The I1-type BSF on (0001) in gallium mononitride (GaN) [P63mc] (compressed by 3% perpendicular to the plane, with the work term for that constant stress included) was studied in LDA on r2SCAN geometries, where its step in an electron's potential energy across the fault (going towards the cation face) equals -0.125 eV. the reaction Ru(C2H5)Cp(CO)2(g) + 8 O2(g) → Ru(s) + 9 CO2(g) + 5 H2(g) was studied in ωB97M(2) with measured sublimation enthalpies (remark: the same calculation in ωB97M-V missed its lab check), where its reaction enthalpy at 298 K equals -33.48 eV. the reaction (Cp)* → CHCHCHCHCH* on Ni(111) was studied in rev-vdW-DF2, where its C-C distance in the transition state (breaking bond) equals 2.04 Å, its magnitude of the transition state's imaginary frequency (rigid slab) equals 385 cm-1, its net Bader charge on the adsorbate in the transition state equals -0.56 e and its zero-point correction to the forward barrier equals -0.09 eV. Within TASK, oxygen interstitial close to the amorphous SiO2/amorphous InGaZnO4 interface (site 6.2 Å into a-InGaZnO4 as measured from interface 2, bonding partners 1 In + 1 O + 1 Zn and 2 Ga + 1 In + 1 Zn in charge states +2 and -2, respectively) (remark: one site in one model; the defect moves or rebonds away from this site; not converged with the cell's size; an unsure charge correction; the same calculation in HSE06 missed its lab check) is found to have an effective correlation energy U (charge +1) of -0.02 eV.